Calculated properties

We ran DFT (PBEsol) on CrF$_3$ (space group R$\bar{3}$c) and found that its net moment is 0.75 μB/atom.
When Fe$_6$GeZn (space group P4/mmm) is calculated with PET-OMat-S (machine-learned potential), the shear modulus (Hill average) is 55.62 GPa, the Young's modulus (Hill average) is 147.1 GPa, the elastic constant C11 is 164.7 GPa, the elastic constant C12 is 122.5 GPa, the elastic constant C13 is 124.6 GPa and the elastic constant C33 is 165.9 GPa.
We ran HSE06@PBE on Br$_4$K$_2$Pt (space group P4/mmm) and found that its computed smallest direct gap is 2.780 eV.
We ran DFT (PBEsol) on Au$_8$CoCu (space group Cmmm) (remark: not the ground state) and found that its lowest optical phonon at the zone centre (negative if imaginary) is 50.77 cm⁻¹.
We ran GFN1-xTB (tight binding) on Al$_3$As$_3$GaSb (space group P3m1) and found that its volume is 23.2 Å³/atom.
When C$_3$CdMg$_2$N$_6$ (space group C2/m) is calculated with DFT (PBEsol), the mean electron mass is 1.05 m_e.
When CsK$_2$O$_4$Rb (space group C2) is calculated with DFT (PBEsol), the computed band gap is 2.23 eV.
We ran DFT (r2SCAN) on AsLa$_4$NSb$_2$ (space group P2/m) and found that its lowest optical phonon at the zone centre (negative if imaginary) is -164.3 cm⁻¹.
When Cd$_3$SSe$_3$TeZn$_2$ (space group Cm) is calculated with r2SCAN+SOC (remark: doubtful: it includes the strain energy of another functional's geometry), the energy of formation is -0.74 eV/atom.
We ran PET-MAD-S 1.6 (machine-learned potential) on GaKSi (space group P6$_3$/mmc) and found that its lowest optical phonon at the zone centre (negative if imaginary) is 56.28 cm⁻¹.
When BeAg2SiSe4 (space group I-4) is calculated with DFT (PBEsol), the bulk modulus is 66 GPa.
We ran DFT (r2SCAN) on Cd$_4$S$_2$SeTe (space group R3m) (-0.75% [1$\bar{1}$00] uniaxial strain) and found that its energy relative to the unstrained cell is 0.223 meV/atom and its uniaxial stress, positive in tension is -0.335 GPa.